DFT results

formula	space group	system	theory	remark	result
F/AlN(0001) at θ = 0.75 F per surface Al	-	surface Al atom (bonded to 3 N, and to C of the adsorbate; 1.7 Å below the adsorbate-free surface's top heavy atom) beside intact adsorbed AlMe2Cl, surface coverage 1.00 nm⁻²	r2SCAN on r2SCAN+rVV10 geometries	the slab has an unscreened polarization field; at best metastable, as a reacted form is lower; a bond of the surface opens	ground-state partial charge on Al from Bader analysis 2.38 e; Bader charge on core-ionised Al, counting the hole's positive charge 2.58 e
HfN	Fm-3m, No. 225	aluminum on a hafnium site at a coherent twin boundary on (111) passing through the cation plane	r²SCAN	-	Bader charge of Al at the site nearest the fault plane 2.36 e; nearest-neighbor distance of Al on the site nearest the fault plane 2.242 Å; aluminum Bader net charge away from the fault (bulk-like site) 2.52 e; Al nearest-neighbour distance far from the fault plane 2.112 Å; relaxation volume far from the fault -5.2 Å^3
bare amorphous Al2O3 substrate	-	surface Al atom (bonded to 3 O, and to O of the adsorbate; 0.6 Å below the adsorbate-free surface's top heavy atom) beside reacted EtOH (split into C2H5O (on Al) and H (on O)), surface coverage 0.90 nm⁻²	r2SCAN on r2SCAN+rVV10 geometries	one small patch, and a learned potential made the glass; other products may be lower	ground-state partial charge on Al from Bader analysis 2.48 e; Bader charge on core-ionised Al, counting the hole's positive charge 2.95 e
bare monoclinic ZrO2(-111)	-	Al atom (bonded to O and 2 C, and to O of the surface) of intact adsorbed AlMe2(OiPr), coverage 0.75 per nm²	r2SCAN on r2SCAN+rVV10 geometries	-	ground-state partial charge on Al from Bader analysis 2.36 e; Bader charge on core-ionised Al, counting the hole's positive charge 2.57 e; number of electrons gained by the adsorbate on core-hole formation from Bader analysis, which overestimates the charge transfer 0.21
HfZrO4	Pc, No. 7	aluminum at the zirconium position next to fluorine at the oxygen position (Al_Zr–F_O), polar orthorhombic phase, Hf and Zr in alternate (001) planes, charge -2, on the O site with 2 Zr at 2.04 to 2.16 Å and 1 Hf at 2.13 Å, atom: Al with 5 O at 1.90 to 1.99 Å and 1 F at 1.92 Å, part of the defect	r²SCAN	-	ground-state q_Bader(Al) 2.53 e
bare TiO2 anatase (101) surface	-	Al atom (bonded to 3 Cl, and to O of the surface) of intact adsorbed AlCl3, surface coverage 0.86 nm⁻²	r2SCAN on r2SCAN+rVV10 geometries	-	ground-state partial charge on Al from Bader analysis 2.41 e; Bader charge on core-ionised Al, counting the hole's positive charge 2.65 e; number of electrons gained by the adsorbate on core-hole formation from Bader analysis, which overestimates the charge transfer 0.23
bare Cu(111)	-	Al atom (bonded to 3 O, and to Cu of the surface) of intact adsorbed Al(OMe)3, coverage 1.14 per nm²	r2SCAN on r2SCAN+rVV10 geometries	-	ground-state partial charge on Al from Bader analysis 2.37 e; Bader charge on core-ionised Al, counting the hole's positive charge 2.17 e; number of electrons gained by the adsorbate on core-hole formation from Bader analysis, which overestimates the charge transfer 1.12
hafnon (HfSiO4)	-	aluminum at the silicon position next to fluorine at the oxygen position (Al_Si–F_O), charge 0, atom: Al with 3 O at 1.70 Å and 1 F at 1.76 Å, part of the defect	r²SCAN	-	ground-state q_Bader(Al) 2.47 e
bare TiN(100)	-	Al atom (in AlCl2; bonded to 2 Cl, and to N and Ti of the surface) of the adsorbed product of the step AlCl3 → AlCl2* + Cl*, coverage 0.86 per nm²	r2SCAN on r2SCAN+rVV10 geometries	the product may have lower forms	ground-state partial charge on Al from Bader analysis 1.53 e; Bader charge on core-ionised Al, counting the hole's positive charge 1.35 e; number of electrons gained by the adsorbate on core-hole formation from Bader analysis, which overestimates the charge transfer 0.98
rhombohedral LaAlO3	R-3c, No. 167	fluorine at the oxygen position next to an interstitial hydrogen atom (F_O–H_i), charge 0, atom: Al with 1 H at 1.80 Å, 5 O at 1.85 to 1.97 Å and 1 F at 2.41 Å, 1.8 Å from the defect	r²SCAN	-	ground-state q_Bader(Al) 2.50 e; change in Al Bader charge relative to the perfect crystal -0.02 e